Calculated properties

According to ωB97M-V/SMD//B3LYP-D4, the fourth intermediate in the aqueous oxidation of the In-P bond of In(OH)2(H2O)-PH2 (a cluster model of InP) by H2O2 (2 further explicit waters, etchant at 1 mol/L, multistep oxidation; at this point: with the bond whole and a new group other than water on the metal after the oxidant has split) has an In–P(leaving group) Wiberg bond index of 0.72, a net atomic charge of the indium centre from intrinsic atomic orbitals of 1.39 e and an IAO partial charge of the leaving phosphorus atom of 0.89 e.
At the ωB97M-V/SMD//B3LYP-D4 level, the first transition state of In-P bond breaking in the aqueous etching of InP by H2SO4 (modeled with the In(OH)2(H2O)-PH2 cluster) (3 further explicit waters, etchant at 1 mol/L, its parts already together, a path on which the metal first binds the new group; at this point: H transfer) shows an In–P(leaving group) Wiberg bond index of 0.73, a net atomic charge of the indium centre from intrinsic atomic orbitals of 1.43 e and an IAO partial charge of the leaving phosphorus atom of -0.01 e.